DFT results

PET-OMat-S (machine-learned potential) run on MgCuAl [P-62m] finished: bulk modulus B = 76 GPa
HSE run on ZrNbSiC [P63mc], on the lattice of ZrNbAlC finished: electronic density of states near the Fermi level (within about 0.2 eV) = 0.329 states/eV per atom
optB88-vdW run on ordered Hf0.5Zr0.5O2 [Pmmn], [010]–[100] shear strain: +1.5% finished: calculated minimum direct band gap = 4.208 eV
HSE run on SrGeF6 [Fm-3m] finished: calculated band gap = 8.68 eV
r²SCAN run on B5N3PAs [Imm2], +3% equibiaxial strain in (100) finished: unit-cell edge length a = 2.840 Å, cell length b = 2.963 Å, unit-cell edge length c = 20.84 Å, ρ_calc = 3.825 g/cm³, average nearest-neighbor distance = 1.746 Å, shortest center-to-vertex distance in the As coordination polyhedron = 1.963 Å
r²SCAN+D3(BJ) run on Fr2KLaI6 [Fm-3m] finished: average ε∞ = 3.090, polarization-averaged long-wavelength refractive index = 1.758, optical birefringence (extraordinary minus ordinary) = 0.000
PET-OMat-S (machine-learned potential) run on SrCa2F6 [P-31m], -0.8% equibiaxial strain in (0001) finished: V/N = 17.4 Å³ per atom
DFT-LDA run on Hf3ZrCN3 [P4/mmm] finished: formation energy from the elements = -1.92 eV per atom
SCAN+rVV10 run on CrP4 [Immm] finished: electronic density of states near the Fermi level (within about 0.4 eV) = 0.314 states/eV per atom, spin polarisation in the vicinity of the Fermi level = 16.88 %, largest local magnetic moment (spin contribution) = 2.360 μ_B
DFT-LDA run on ordered Zr0.5Ti2.5WZn2 [I4/mmm] finished: electronic density of states near the Fermi level (within about 0.4 eV) = 0.900 states/eV per atom
HSE06+D3(BJ) run on 3R-TaS2, uniaxial [0001] strain of -3% finished: lowest zone-center optical phonon frequency (negative if imaginary) = 252.8 1/cm
HISS run on ordered Ga2.5Al0.5NP2 [P3m1] finished: calculated minimum direct band gap = 0.342 eV, harmonic average of the effective mass of holes over crystal directions = 0.302 mₑ
r²SCAN run on ordered Ba0.25Sr0.5Ca0.25Se [P2/m], uniaxial [100] strain of -2% finished: strain energy = 2.431 meV atom⁻¹, uniaxial stress (+ tensile, − compressive) = -1.233 GPa
LAK run on ordered In0.75Ga0.25Se0.25S0.75 [Pm] (remark: doubtful: it includes the strain energy of another functional's geometry) finished: formation energy from the elements = -0.77 eV per atom
GGA-PBEsol run on Ba2MgS2BrCl [I4mm] finished: harmonic average of the effective mass of holes over crystal directions = 0.803 mₑ, G_Hill = 17.59 GPa, VRH-averaged elastic modulus E = 46.08 GPa, frequency of the highest optical mode at Γ in the computed cell = 379.4 1/cm, mixing enthalpy with respect to I4/mmm Ba2MgS2Br2 and I4/mmm Ba2MgS2Cl2 = 1.468 meV atom⁻¹, Hill-averaged Poisson ratio = 0.309
SevenNet-l3i5 (machine-learned potential) run on MgTa2O6 [C2/m] finished: formation energy from the elements = -2.80 eV per atom
GGA-PBEsol run on K4Na4SOSe2 [I4mm] (remark: doubtful) finished: harmonic average of the effective mass of holes over crystal directions = 1.687 mₑ
GGA-PBEsol run on InGa6P5As2 [R3m] finished: V/N = 21.5 Å³ per atom
GGA-PBEsol run on TaNb2Ru6Pt3 [C2/m] finished: longitudinal acoustic velocity (polycrystalline average) = 6.020 km/s, S-wave velocity of the polycrystalline material = 3.439 km/s, elastic Debye temperature θD = 466.2 K
HSE run on ordered Al0.25In0.75As0.25Sb0.75 [Cm] finished: formation energy from the elements = -0.27 eV per atom
GGA-PBEsol run on NaBiSn2O6 [R3] finished: V/N = 13.0 Å³ per atom
HSE12s run on ordered YCoSi0.5Ge0.5 [Imma] finished: calculated band gap = 0.00 eV
r²SCAN run on BaMgZn2 [Amm2] finished: unit-cell edge length a = 4.339 Å, cell length b = 4.073 Å, unit-cell edge length c = 12.54 Å, ρ_calc = 4.381 g/cm³, average nearest-neighbor distance = 2.788 Å
GGA-PBEsol run on Ba3Sc2Cu2O5S2 [I4/mmm] finished: V/N = 16.1 Å³ per atom